silicon calcium oxide glass (Ca/(Si+Ca) = 0.44) | r2SCAN+rVV10 (remark: a learned potential made the glass) | density ρ 2.68 g cm⁻³